DFT results

| formula | symmetry | theory | K0 [GPa] |
|---|---|---|---|
| ZnAsInS4 | Imma | PET-MAD-S 1.6+D3(BJ) (machine-learned potential) | 76 |
| Y2PdRh | P4/mmm | DFT (PBEsol) | 109 |